DFT results

r2SCAN run on low-density a-InGaZnO4 (ρ = 4.75 g/cm³), interstitial H (charge -1) (remark: not checked against measurements; a learned potential made the glass; without the cell's charged background, about 0.2 eV higher per unit of positive charge; with the core hole its sign may differ; some sites aren't minima in HSE06; some sites include a lasting rearrangement of the glass; most sites probably have a lower form) finished: O 1s core-level shift ΔE_B in the initial-state approximation, averaged over all O within 4 Å of the defect and referenced to those atoms without the defect (mean value for 32 sites) = -0.19 eV, minimum over 32 defect sites of the mean initial-state O 1s core-level binding-energy shift of O atoms within 4 Å of the defect, relative to the same atoms without the defect = -0.49 eV, initial-state ΔE_B(O 1s) (mean for the defect's O neighbors within 4 Å, referenced to the same atoms in the defect-free cell, highest of 32 sites) = 0.15 eV